DFT results

hydroxylated (-111)-oriented monoclinic HfO<sub>2</sub> surface with 2.3 × 10¹⁴ terminal and 2.3 × 10¹⁴ bridging OH per cm², band of the Hf-O stretch of OH bonded to Hf (mixed with the torsion of OH bonded to Hf; 2 modes per cell) at the reacting site before the step O-H* + HfI4 → O-HfI3* + HI, 1.3 nm² supercell / GGA-PBEsol (remark: such values missed their lab check in r2SCAN+rVV10; less sure, as it couples to atoms that were held) / harmonic wavenumber (intensity-weighted mean) 506 cm-1